First-principles data

| Compound | Symmetry | Method | Result |
|---|---|---|---|
| Co$_{2}$CuTe$_{4}$ | Fd-3m, no. 227 | r²SCAN | cell volume per atom 21.9 A^3/atom |
| Ni$_{5}$CaO$_{10}$(10-1) | C2/m, no. 12 | r²SCAN | γ$_{surf}$ 0.85 J m-2 |